Au substituting for Cu (site 1 of 2) in LaCu6In6 (space group C2/m) (1 in 12) was studied in PBEsol, where its density of states within about 0.4 eV of the Fermi level equals 0.274 states/eV per atom. Within TM, selenium incorporated on the oxygen sublattice (Se$_\text{O}$) (next to 1 Cu) in CuBa$_{2}$O$_{3}$ (space group Immm) (substituted fraction x = 1/15) is found to have a density of states within about 0.4 eV of the Fermi level of 0.127 states/eV per atom. Within PBEsol, the (001) facet of AlCuNi (space group Cmcm) (7.6 Å slab) is found to have a calculated band gap of 0.0 eV. Within PET-MAD-S 1.6 (machine-learned potential), a neutral missing tin atom (V$_\text{Sn}$) in SnTe (space group P-3m1) (36-atom host supercell, Te-rich regime) is found to have a defect formation energy of -0.4 eV. Within HSE06, the (111) facet of Zn$_{2}$Pd$_{6}$B (space group Fm-3m) (13.7 Å slab) (remark: doubtful) is found to have a work function of 4.6 eV. Within HISS, a (10-10) film of Ni6Zn2Ge (about 12 Å thick (on the ordered crystal's own axes), with Au for the outermost Ni) is found to have a calculated band gap of 0.0 eV. W2Ir3Co3 (space group P-6m2) was studied in PET-OMat-S (machine-learned potential), where its elastic constant C44 equals 139.2 GPa and its Poisson's ratio (Hill average) equals 0.269. A neutral missing tantalum atom (V$_\text{Ta}$) in Pt$_{2}$MnTa (space group P4/mmm) (32 atoms per supercell) was studied in r2SCAN, where its density of states within about 0.4 eV of the Fermi level equals 0.397 states/eV per atom, its spin polarisation near the Fermi level equals -62.29 %, its net spin moment of the cell equals 20.32 μB and its largest spin moment on one atom equals 3.676 μB.